Formula, Space group, System, Functional, Result
GeBiInTe4, I-4m2, -, PBE, density 6.494 g/cm³; mean distance to the nearest neighbour 2.954 Å; lattice constant a 6.199 Å; lattice constant c 12.07 Å; mean distance from the In site to its 6 nearest neighbours 3.049 Å
ordered In0.25Ga0.75Se0.25S0.75, No. 156, -, PET-OMAD-S+D3(BJ) (machine-learned potential), volume 22.0 Å³/atom
Zr2HfPb3Se9, No. 156, pressure: 4 GPa, mBJ, theoretical smallest direct gap 0.745 eV
Pd2FeCrP2, No. 189, at the lattice parameters of CrFeNi2P2, PBE, net moment 0.56 μB/atom